First-principles data

| crystal | space group | method | remark | result |
|---|---|---|---|---|
| K3MnO3Se | R3c | r2SCAN | - | K_0 28 GPa |
| Os2OF8 | C2/m | r²SCAN+rVV10 | - | n-type DOS effective mass 17 m_e; effective density of states in the conduction band at room temperature 1.8e+21 cm⁻³; energy separation to the next conduction band of the same spin 0.00 eV; effective mass of a hole (m*_h) 11 m_e; hole DOS effective mass 12 m_e; valence band effective density of states N_v at room temperature 1e+21 cm⁻³ |
| Gd2P3N7 | P-421m | r2SCAN | - | maximum local spin magnetic moment μ_spin within a sphere 6.88 μ_B; splitting between spin-up and spin-down bands averaged over the top 1 eV of filled states 0.024 eV; mean spin splitting ⟨ΔE_s⟩ of the empty bands (lowest 1 eV) 0.007 eV; energy difference E_non-AM − E_AM between the most stable non-altermagnetic and altermagnetic orders 0.1 meV per magnetic atom |
| Ruddlesden-Popper Sr2SnO4 | I4/mmm | r2SCAN | - | occupation n_5s per Sn atom 0.6; barycentre of the filled part of the Sn 5s band referenced to the valence band edge E_v -6.42 eV; occupation n_5p per Sn atom 0.9; barycentre of the filled part of the Sn 5p band referenced to the valence band edge E_v -3.62 eV; occupation n_2p per O atom 5.2; barycentre of the filled part of the O 2p band referenced to the valence band edge E_v -1.56 eV |
| Na4MgNi4O10 | P1 | r²SCAN+U | - | electron effective mass 2.00 m_e |
| Ba6Si2I3Cl | C2/m | r²SCAN+rVV10 | - | average net Bader charge per Ba atom 1.28 e; average net Bader charge per Si atom -2.11 e; average net Bader charge per I atom -0.85 e; average net Bader charge per Cl atom -0.90 e |
| Ba3AgAu2 | Cmmm | r2SCAN | - | real part ε_1 of the complex permittivity for 633 nm light 0.24; imaginary part of the dielectric function at 633 nm 6.0 |
| Hf4SiN3 | P63/mmc | r2SCAN | metallic, and in good metals electrons carry most of the heat | Pugh ratio (K/G) 1.85; P-wave velocity V_P 5.59 km/s; v_t 3.13 km/s; mean sound speed 3.49 km/s; Debye temperature 440 K; amorphous limit of the lattice thermal conductivity 1.2 W/(m·K) |
| K4LiPu3O8 | C2/m | r²SCAN+U | - | ΔH_f -2.64 eV atom⁻¹ |
| ScTi3Pd6 | P21/m | r2SCAN | - | magnetization M 0.00 Bohr magnetons per atom |
| Li2MoOF5 | Cm | r²SCAN+U | - | electron effective mass 17.00 m_e |
| Cu2NiTaO6 | P1 | r²SCAN+U | - | Ta quadrupolar coupling constant C_Q (absolute value) 1134 MHz; highest nuclear quadrupole resonance frequency of tantalum 239 MHz |